| formula | space group | system | method | remark | substitution energy [eV] |
|---|---|---|---|---|---|
| ordered InGaS1.5Te1.5 | - | Se incorporated on the S sublattice (site 1 of 3) in a sheet, 1-in-6 replacement | LDA | doubtful: it includes the strain energy of another functional's geometry | 0.3 |
| Ga3SSe2 | P3m1 | P incorporated on the S sublattice (site 2 of 2), 1-in-6 replacement | r2SCAN+D3(BJ) | - | 1.8 |
| ZrNi2Si2 | I4/mmm | Ru substituting for Si, 1 in 10 | r2SCAN+rVV10+SOC | - | 2.8 |
| Cu2In | Fd-3m | Ga incorporated on the In sublattice, 1-in-8 replacement | r2SCAN | - | 0.2 |
| B2CrV | Amm2 | W incorporated on the vanadium sublattice, 1-in-7 replacement | r2SCAN | - | 1.2 |
| tin monoselenide (SnSe) | I4/m | Bi incorporated on the Sn sublattice, 1-in-12 replacement | LDA | doubtful: it includes the strain energy of another functional's geometry | 0.7 |
| MAX-phase CGaTa2 | - | Na incorporated on the Ta sublattice, 1-in-16 replacement | PBEsol | - | 2.8 |
| PSi3Te4Y8 | R-3m | Gd incorporated on the Y sublattice (next to 3 Si and 3 Te), 1-in-16 replacement | r2SCAN | - | 0.2 |
| B2 iron monosilicide | - | Sb incorporated on the Si sublattice, 1-in-16 replacement | r2SCAN | - | 4.2 |
| Al8C3N4 | R-3m | B substituting for C (6-fold site), 1 in 9 | r2SCAN | - | -0.4 |
| Pb4S4SeSn | C2 | Sb incorporated on the Sn sublattice, 1-in-5 replacement | optB88-vdW | doubtful: the cells may differ in a second way, such as a distortion that only some of them made, so their differences needn't come from the stated change | 1.1 |
| As2AuCs5 | R-3m | Zn incorporated on the Au sublattice, 1-in-4 replacement | PET-OMat-S (machine-learned potential) | - | 0.8 |
| In2Ga4AlSb7 | Imm2 | Sn substituting for Sb (next to 1 Ga and 3 In), 1 in 14 | r2SCAN | - | 0.8 |
| Rh2AgSe4 | I41/amd | I substituting for Se, 1 in 16 | HSE06 | - | 0.0 |
| Ca2Zn4AlGe3 | P-4m2 | Ag substituting for Zn (site 3 of 3), 1 in 16 | HSE06 | - | 0.0 |
| ordered In0.75Al0.25As0.5Sb0.5 | Cm | Ge incorporated on the Sb sublattice (site 1 of 4), 1-in-8 replacement | r2SCAN+D3(BJ)-ATM | doubtful: it includes the strain energy of another functional's geometry | 0.9 |